Calculated properties

r²SCAN+rVV10//rev-vdW-DF2 run on reaction N(CH3)2* + N2H4* → HN(CH3)2* + NH2NH* on Mo/N-terminated β-Mo2N(001) (remark: the same calculation in rev-vdW-DF2 missed its lab check; a lower minimum lies just before the saddle; the top lies below the separated reactants or products) finished: ETS − EIS, with the reactants adsorbed separately as the initial state = -0.23 eV
HSE06 ΔSCF on r²SCAN+rVV10 geometries run on α-cristobalite SiO2(101) with 4.9 single silanols per nm², O atom (in C3H9O3Si; bonded to O and Si; accepting an H bond from O) of the adsorbed product of the step O-SiMe3* + O3 → O-SiMe2(OOOMe)* (earlier: SiMe3(NMe2) binds at O-H and loses NMe2 as HNMe2), coverage 0.61 per nm² (remark: not checked against measurements; the product may have lower forms; less sure, as electrons probably drifted into a level that the hole pulls down) finished: O 1s binding energy shift relative to O bonded to O in gas-phase O₃ = -2.63 eV
r²SCAN+rVV10//rev-vdW-DF2 run on the reaction Ir(C2H4)2(acac)(g) + 1/6 Zn(C2H5)2(g) → Ir(s) + 1/6 Zn(g) + 2 C2H4(g) + 11/6 C2H2(g) + 2 CO(g) + 5/2 H2(g), acac: acetylacetonate (remark: this method missed its lab check, putting depositions too far uphill) finished: ΔEel for the reaction = 8.32 eV, ΔG_rxn (200 °C, each gas at 1 bar) = 2.24 eV, ΔG_rxn (300 °C, each gas at 1 bar) = 1.17 eV, ΔG_rxn (400 °C, each gas at 1 bar) = 0.10 eV
ωB97M-V//ωB97X-D3(BJ) run on gaseous RhBr4, name: rhodium tetrabromide (remark: spin-contaminated) finished: Br 4p character of the vertically ionized orbital = 61 %, Rh 4d character of the vertically ionized orbital = 38 %, √⟨r²⟩ of the orbital emptied upon vertical ionization = 2.1 Å
r²SCAN+rVV10 run on freestanding anatase (I41/amd) TiO₂ (101) slab with 4 cation layers, 2×1 cell, with 2 × (O replaced by NH) on each face per 39 Å² cell (remark: not checked against measurements; sensitive to the arrangement of H; the k-mesh can miss a band edge) finished: mean electron affinity χ of the two faces, referenced to the bulk conduction band minimum = 3.90 eV
DLPNO-CCSD(T)/CBS//B3LYP-D4 plus ωB97M-V/SMD solvation with no outer waters and a literature proton hydration energy run on acid ionization C₂H₄N₃⁺(aq) ⇌ H⁺(aq) + C₂H₃N₃(aq), ligand, in any protonation state: 1,2,3-triazole (remark: the same calculation in ωB97M-V/SMD missed its lab check; the method's mean absolute error on like measurements is 3.2 log units) finished: acidity constant pK_a at 25 °C = -1.5
r²SCAN ΔSCF on r²SCAN+rVV10 geometries run on bare Ru(0001), N atom (bonded to H, C and N, and to Ru of the surface) of intact adsorbed benzotriazole, coverage 0.99 per nm² (remark: not checked against measurements) finished: core-level N 1s binding-energy shift (relative to N bonded to H, C and N in gaseous benzotriazole, after adding the adsorbate-free surface's work function) = -1.49 eV, initial-state part of the N 1s shift (relative to N bonded to H, C and N in gaseous benzotriazole, after adding the adsorbate-free surface's work function) = 1.46 eV, final-state (screening) part of the N 1s shift (relative to N bonded to H, C and N in gaseous benzotriazole, after adding the adsorbate-free surface's work function) = -2.95 eV
r²SCAN+rVV10 run on monoclinic HfO₂(001) surface, aminated to give 3.8 bridging NH₂ and 3.8 bridging OH per nm², onto which 7.6 HF per nm² have been adsorbed, 1.05 nm² cell (remark: a rebuilt layer, which a real surface needn't reach; the starting surface has a lower form) finished: mean Bader charge before modification of surface O bonded to 1 H of the added atoms = -1.29 e, mean net atomic charge (Bader) after modification, surface O with 1 added H neighbors = -1.28 e, average initial length of the O–Hf back bonds left unbroken by the modification, for surface O atoms that bond to 1 added H = 1.999 Å, ⟨d(O–Hf)⟩ of the intact back bonds after modification for surface O bonded to 1 of the added H atoms = 2.151 Å